At the HSE06 level, AuCaSb (P6_3mc) (-1.2% uniaxial deformation along [1-100]) shows an average DOS within approximately ±0.2 eV of the Fermi level of 0.021 states/eV per atom, an E(ε) − E(0) of 1.168 meV per atom and a uniaxial stress (tension positive) of -1.231 GPa.
At the HSE12s level, half-Heusler TiIrAs (F-43m) shows a theoretical band-gap energy of 1.68 eV.
At the MACE-MPA-0 (machine-learned potential) level, Au2GaY3 (P4/mmm) (-0.75% uniaxial deformation along [100]) shows a cell volume per atom of 23.3 Å3/atom.
According to r2SCAN, AlCLa3 (Pm-3m) (remark: without LO-TO splitting) has an ω_max(Γ) of 137 cm-1.